First-principles data

PET-MAD-S 1.6 (machine-learned potential) gives InHg₂AgTe₂Se₂ (space group Fmm2, no. 42) a shear modulus (Hill average) of 11.81 GPa, a Young's modulus (Hill average) of 32.40 GPa, a highest zone-centre vibration of the computed cell of 184.9 cm⁻¹, an energy of mixing from AgHg2InSe4 and AgHg2InTe4 in the I-42m structure of 9.911 meV/atom, a Poisson's ratio (Hill average) of 0.372 and a longitudinal speed of sound in a polycrystal of 2.925 km/s.
MACE-MPA-0 (machine-learned potential) predicts that HfSc₂P₂ (space group Immm, no. 71) has a shear modulus (Hill average) of 41.78 GPa, a Young's modulus (Hill average) of 106.7 GPa, a Poisson's ratio (Hill average) of 0.277, a longitudinal speed of sound in a polycrystal of 4.982 km/s, a transverse speed of sound in a polycrystal of 2.766 km/s and an elastic Debye temperature of 337.4 K.
Stillinger-Weber (force field) predicts that Zn2TeSe (space group Cm) has a shear modulus (Hill average) of 9.85 GPa, a Young's modulus (Hill average) of 27.76 GPa, a highest zone-centre vibration of the computed cell of 308.4 cm⁻¹, an energy of mixing from ZnSe and ZnTe in the I4/m structure of 9.512 meV/atom, a Poisson's ratio (Hill average) of 0.409 and a longitudinal speed of sound in a polycrystal of 3.900 km/s.
SevenNet-0 (machine-learned potential) predicts that Zr3CN (space group R32) has a shear modulus (Hill average) of 60.32 GPa, a Young's modulus (Hill average) of 162.9 GPa, an elastic constant C11 of 265.9 GPa, an elastic constant C12 of 141.8 GPa, an elastic constant C13 of 144.6 GPa and an elastic constant C33 of 241.4 GPa.
PET-OMAD-S (machine-learned potential) predicts that Ga5P3Sb2 (space group I-4m2) has a shear modulus (Hill average) of 35.39 GPa, a Young's modulus (Hill average) of 89.83 GPa, an elastic constant C11 of 119.3 GPa, an elastic constant C12 of 27.25 GPa, an elastic constant C13 of 49.11 GPa and an elastic constant C33 of 94.60 GPa.
PET-OMAD-S (machine-learned potential) gives Ba2ScHfO6 (space group Fm-3m) a shear modulus (Hill average) of 77.39 GPa, a Young's modulus (Hill average) of 195.6 GPa, an elastic constant C11 of 273.3 GPa, an elastic constant C12 of 70.50 GPa, an elastic constant C44 of 64.51 GPa and a Poisson's ratio (Hill average) of 0.264.
PET-OMAD-S (machine-learned potential) gives gallium orthotantalate (space group F4̄3m, no. 216) a shear modulus (Hill average) of 17.03 GPa, a Young's modulus (Hill average) of 48.18 GPa, an elastic constant C11 of 107.5 GPa, an elastic constant C12 of 86.87 GPa, an elastic constant C44 of 23.82 GPa and a Poisson's ratio (Hill average) of 0.414.
DFT-PBEsol gives barium trisulfide (space group Cmcm, no. 63) a shear modulus (Hill average) of 9.76 GPa, a Young's modulus (Hill average) of 25.73 GPa, a Poisson's ratio (Hill average) of 0.319, a longitudinal speed of sound in a polycrystal of 3.304 km/s and a transverse speed of sound in a polycrystal of 1.704 km/s.
DFT-PBEsol gives AgY₂P₂O (space group C2/m, no. 12) a shear modulus (Hill average) of 45.33 GPa, a Young's modulus (Hill average) of 118.1 GPa, a Poisson's ratio (Hill average) of 0.302, a longitudinal speed of sound in a polycrystal of 5.342 km/s, a transverse speed of sound in a polycrystal of 2.844 km/s and an elastic Debye temperature of 361.3 K.
DFT-PBEsol gives SnHgSe (space group P3m1, no. 156) a shear modulus (Hill average) of 12.58 GPa, a Young's modulus (Hill average) of 32.93 GPa, an elastic constant C11 of 47.45 GPa, an elastic constant C12 of 9.28 GPa, an elastic constant C13 of 26.84 GPa and an elastic constant C33 of 41.83 GPa.
DFT (LDA) gives CsRbSe (space group F-43m) a shear modulus (Hill average) of 5.98 GPa, a Young's modulus (Hill average) of 16.32 GPa, an elastic constant C11 of 31.57 GPa, an elastic constant C12 of 14.28 GPa and an elastic constant C44 of 4.66 GPa.
MACE-MPA-0 (machine-learned potential) gives PtCuCaSi₂ (space group I4̄m2, no. 119) a shear modulus (Hill average) of 42.97 GPa, a Young's modulus (Hill average) of 113.0 GPa, an elastic constant C11 of 169.7 GPa, an elastic constant C12 of 33.93 GPa, an elastic constant C13 of 88.31 GPa and an elastic constant C33 of 176.9 GPa.